With r2SCAN+U, we obtain for ilmenite-type MnSnO3 a magnitude of the spin contribution to the manganese magnetic moment in the presence of SOC of 4.21 μ_B.

Calculations on Ag2Cr3TaS8 [No. 17] with r²SCAN yield a magnitude of the spin contribution to the chromium magnetic moment in the presence of SOC of 2.78 μ_B and a total spin moment (SOC included) of 8.95 μB per formula unit.

Calculations on TlSrLaCuO5 [No. 99] with r2SCAN+U yield a magnitude of the spin contribution to the copper magnetic moment in the presence of SOC of 0.59 μ_B.

With r2SCAN+rVV10, we obtain for PaHBrCl [No. 160] a magnitude of the spin contribution to the protactinium magnetic moment in the presence of SOC of 1.08 μ_B and a total spin moment (SOC included) of 1.94 μB per formula unit.

With r2SCAN+rVV10, we obtain for Cs2KUTe4 [No. 10] a magnitude of the spin contribution to the uranium magnetic moment in the presence of SOC of 1.55 μ_B.

Calculations on NiRh2Ir [No. 99] with r²SCAN yield a magnitude of the spin contribution to the nickel magnetic moment in the presence of SOC of 0.47 μ_B, a magnitude of the spin contribution to the rhodium magnetic moment in the presence of SOC of 0.13 μ_B and a total spin moment (SOC included) of 0.59 μB per formula unit.

With r²SCAN, we obtain for RbRhNp2S4 [Cmcm] a magnitude of the spin contribution to the rhodium magnetic moment in the presence of SOC of 0.30 μ_B, a magnitude of the spin contribution to the neptunium magnetic moment in the presence of SOC of 3.24 μ_B and a total spin moment (SOC included) of 6.59 μB per formula unit.

Calculations on C17H11Cl2CuHgN5 [No. 2] with r2SCAN+rVV10 yield a magnitude of the spin contribution to the copper magnetic moment in the presence of SOC of 0.63 μ_B.

With r²SCAN, we obtain for CuSnTeO6 [No. 15] a magnitude of the spin contribution to the copper magnetic moment in the presence of SOC of 0.71 μ_B.

Calculations on MoFe4Pt5 [No. 123] with r²SCAN yield a magnitude of the spin contribution to the iron magnetic moment in the presence of SOC of 3.28 μ_B.

With r2SCAN+U, we obtain for CsUMoO6 [Imma] a magnitude of the spin contribution to the molybdenum magnetic moment in the presence of SOC of 0.51 μ_B and a total spin moment (SOC included) of 0.99 μB per formula unit.

Calculations on FePdAgAu [P4mm] with r²SCAN yield a magnitude of the spin contribution to the iron magnetic moment in the presence of SOC of 3.31 μ_B, a magnitude of the spin contribution to the palladium magnetic moment in the presence of SOC of 0.27 μ_B and a total spin moment (SOC included) of 3.50 μB per formula unit.